DFT results

When Ti4Si2CdSb5 [C2] (dopants close together) is calculated with r2SCAN meta-GGA, the shortest Cd···Cd pair distance d_min is 3.238 Å.
When Sr6Au9Ag3Al10Cd2 [P1] (middle impurity pair) is calculated with r2SCAN meta-GGA, the shortest Cd···Cd pair distance d_min is 4.488 Å.